Simulation summary

[DFT-HSE06] Cu2TlGaSe4 in I-4 (remark: doubtful: it includes the strain energy of another functional's geometry): mixing energy relative to CuGaSe₂ and CuTlSe₂ in the I4̄2d structure = 5.173 meV atom⁻¹